First-principles data

hexagonal Ba$_{3}$MgO$_{4}$ (P6$_{3}$/mmc) | B1WC (remark: doubtful: it includes the strain energy of another functional's geometry) | ΔE$_{mix}$ vs. P63/mmc BaO and P63/mmc MgO: 331.6 meV per atom